Compound, Space group, System, Theory, "Optimized power factor S²σ for electron doping (directional mean, model calibrated on full matrix elements) [μW/(cm K²)]"
Zn5MgO6, "Cm, monoclinic", carriers: electrons, "a model fitted to full electron-phonon transport (PBEsol, on bands fitted to HSE06's)", 5.2